DFT results

Crystal & Space group & Case & Theory & Result \\
\hline
monoclinic Nb$_{2}$PdS$_{6}$ & C2/m & sheet, 1 ML & r2SCAN+D3(BJ) & mean nearest-neighbor separation 2.400 angstrom; separation of the outermost nuclei along the surface normal 3.643 angstrom; length of lattice vector a 3.275 angstrom; b-axis length 18.15 angstrom \\
orthorhombic Zr$_{2}$HfCN$_{2}$ & Immm & (010) surface, thickness t = 6.9 Å & PBE & mean nearest-neighbor separation 2.235 angstrom; extent of the slab's atomic coordinates along the surface normal 4.691 angstrom; closest atom–atom distance 2.180 angstrom \\
chalcopyrite copper aluminium ditelluride & - & (110) surface, thickness t = 6.4 Å & PBEsol & mean nearest-neighbor separation 2.549 angstrom; extent of the slab's atomic coordinates along the surface normal 4.884 angstrom; closest atom–atom distance 2.514 angstrom \\
D019 Ti3Sn & P63/mmc & (0001) surface, 7.0 Å film & PBEsol & mean nearest-neighbor separation 2.836 angstrom; extent of the slab's atomic coordinates along the surface normal 5.187 angstrom; closest atom–atom distance 2.814 angstrom \\
orthorhombic AlNiPtAs & Pmn2$_{1}$ & (100) surface, thickness t = 7.4 Å & PBE & mean nearest-neighbor separation 2.388 angstrom; extent of the slab's atomic coordinates along the surface normal 6.055 angstrom; closest atom–atom distance 2.336 angstrom \\
trigonal Sn$_{2}$CuCo & P$\bar{3}$m1 & (10$\bar{1}$0) surface, thickness t = 6.9 Å & PBEsol & mean nearest-neighbor separation 2.495 angstrom; extent of the slab's atomic coordinates along the surface normal 5.338 angstrom; closest atom–atom distance 2.486 angstrom \\
rhombohedral SbInSeTe$_{2}$ & R3m & sheet, 1 ML & PBE+D3(BJ) & mean nearest-neighbor separation 2.930 angstrom; separation of the outermost nuclei along the surface normal 6.816 angstrom; length of lattice vector a 4.173 angstrom \\
η2-CuAl & C2/m & (100) surface, thickness t = 4.0 Å & PBE & mean nearest-neighbor separation 2.442 angstrom; extent of the slab's atomic coordinates along the surface normal 2.648 angstrom; closest atom–atom distance 2.434 angstrom \\
silver subfluoride (Ag$_{2}$F) & P$\bar{3}$m1 & (10$\bar{1}$0) surface, thickness t = 10.2 Å & PBEsol & mean nearest-neighbor separation 2.365 angstrom; extent of the slab's atomic coordinates along the surface normal 8.981 angstrom; closest atom–atom distance 2.323 angstrom \\
ZnSiO3 & C2/m & (001) surface, 16.6 Å film & PBEsol & mean nearest-neighbor separation 1.768 angstrom; extent of the slab's atomic coordinates along the surface normal 15.25 angstrom; closest atom–atom distance 1.655 angstrom \\
indium mononitride & - & (11-20) film, t ≈ 7 Å, outermost In atoms replaced with Al & PBE & mean nearest-neighbor separation 1.910 angstrom; separation of the outermost nuclei along the surface normal 4.632 angstrom; distance from a substituted site to the nearest host atom in the film 1.817 angstrom \\
rhombohedral diantimony tritelluride & R$\bar{3}$m & sheet, 2-layer slab & PBE+D3(BJ) & mean nearest-neighbor separation 3.028 angstrom; separation of the outermost nuclei along the surface normal 17.38 angstrom; average interlayer spacing 10.01 angstrom \\
monoclinic ordered TiGe$_{0.5}$Si$_{1.5}$ & C2 & (100) surface, thickness t = 6.4 Å & PBE & mean nearest-neighbor separation 2.559 angstrom; extent of the slab's atomic coordinates along the surface normal 4.527 angstrom; closest atom–atom distance 2.521 angstrom \\
HfZrO4 & P21/m & (010) surface, 7.2 Å film & PBE & mean nearest-neighbor separation 2.018 angstrom; extent of the slab's atomic coordinates along the surface normal 5.681 angstrom; closest atom–atom distance 2.000 angstrom \\
β-gallium monoselenide & - & sheet, 4-layer slab & PBE+D3(BJ) & mean nearest-neighbor separation 2.460 angstrom; separation of the outermost nuclei along the surface normal 28.73 angstrom; average interlayer spacing 7.977 angstrom \\
orthorhombic ordered W$_{0.5}$Mo$_{0.5}$ & Cmmm & (010) surface, thickness t = 13.5 Å & PBE & mean nearest-neighbor separation 2.694 angstrom; extent of the slab's atomic coordinates along the surface normal 11.07 angstrom; closest atom–atom distance 2.658 angstrom \\